According to optB88-vdW//r2SCAN+rVV10, (ethylcyclopentadienyl)(pyrrolyl)ruthenium adsorbed on a full inhibitor layer of acetic acid (bound by AcOH + OH* → C2H3O2* + H2O; 3.4 per nm²) on amorphous SiO2 with 4.1 OH per nm² (1.45 nm² cell) (remark: not checked against measurements; one patch of a glass that a learned potential made; the slab has a lower form) has an energy of molecular adsorption, with negative values meaning bound of -0.97 eV.
According to rev-vdW-DF2//r2SCAN+rVV10, Mo(CO)6 adsorbed on a full inhibitor layer of trimethylamine (bound by NMe3 → C3H8N* + ½ H2; 3.4 per nm²), less one molecule per cell, on pristine W(110) (surface cell area 1.48 nm²) (remark: not checked against measurements) has an energy of molecular adsorption, with negative values meaning bound of -0.48 eV.
At the HSE06-D3(BJ)//r2SCAN+rVV10 level, HfI4 adsorbed on a full inhibitor layer of butylphosphonic acid (bound by BuPO3H2 + OH* → PC4H10O3* + H2O; 3.3 per nm²), less one molecule per cell, on non-crystalline HfO₂ with 6.7 surface OH groups per square nanometer (surface cell area 1.19 nm²) (remark: not checked against measurements; one patch of a glass that a learned potential made) shows an energy of molecular adsorption, with negative values meaning bound of -2.03 eV.
According to r2SCAN+rVV10, SiCl4 adsorbed on amorphous Si₃N₄ film surface with NH₂ and NH site densities of 4.3 and 4.3 nm⁻², respectively (surface cell area 1.16 nm²) (remark: not checked against measurements; includes a surface proton's move; one patch of a glass that a learned potential made; the slab has a lower form) has an energy of molecular adsorption, with negative values meaning bound of -1.07 eV.
At the RPBE//r2SCAN+rVV10 level, triethylaluminium adsorbed on pristine Ru(0001) (surface cell area 1.01 nm²) (remark: not checked against measurements) shows an energy of molecular adsorption, with negative values meaning bound of -0.39 eV.
At the r2SCAN+rVV10 level, tricarbonyl(trimethylenemethane)ruthenium adsorbed on a full inhibitor layer of hexanethiol (bound by HexSH → C6H13S* + ½ H2; 5.6 per nm²), less one molecule per cell, on TiN (100), bare (surface cell area 1.78 nm²) (remark: not checked against measurements; its electronic state is in doubt) shows an energy of molecular adsorption, with negative values meaning bound of -0.57 eV.
According to r2SCAN+rVV10, trimethoxy(propyl)silane adsorbed on pristine Mo(110) (surface cell area 1.12 nm²) (remark: the adsorbed molecule has a nearly broken bond) has an energy of molecular adsorption, with negative values meaning bound of -2.03 eV.
At the rev-vdW-DF2//r2SCAN+rVV10 level, bis(cyclopentadienyl)ruthenium adsorbed on a full inhibitor layer of acetic acid (bound by AcOH → C2H3O2* + ½ H2; 6.7 per nm²) on bare Cu(111) (1.48 nm² cell) (remark: not checked against measurements) shows an energy of molecular adsorption, with negative values meaning bound of -0.36 eV.
According to rev-vdW-DF2//r2SCAN+rVV10, Mo(C6H6)2 adsorbed on a full inhibitor layer of (dimethylamino)trimethylsilane (bound by SiMe3(NMe2) + H* → SiC3H9* + C2H7N; 2.7 per nm²), less one molecule per cell, on amorphous Al2O3 with 7.2 OH per nm² (1.11 nm² cell) (remark: not checked against measurements; a structure isn't fully relaxed; one patch of a glass that a learned potential made; the slab has a lower form) has an energy of molecular adsorption, with negative values meaning bound of -0.83 eV.
According to optB88-vdW//r2SCAN+rVV10, Mo(C6H6)2 adsorbed on H/Si(100)-(2×1) at one H per dimer atom (surface cell area 1.18 nm²) (remark: not checked against measurements; a structure isn't fully relaxed) has an energy of molecular adsorption, with negative values meaning bound of -0.74 eV.
According to r2SCAN+rVV10, HfCl4 adsorbed on a full inhibitor layer of 3-hexyne (bound by hexyne + H* → C6H11*; 2.7 per nm²), less one molecule per cell, on non-crystalline TiO₂ with 4.1 surface OH groups per square nanometer (surface cell area 1.46 nm²) (remark: not checked against measurements; one patch of a glass that a learned potential made) has an energy of molecular adsorption, with negative values meaning bound of -2.24 eV.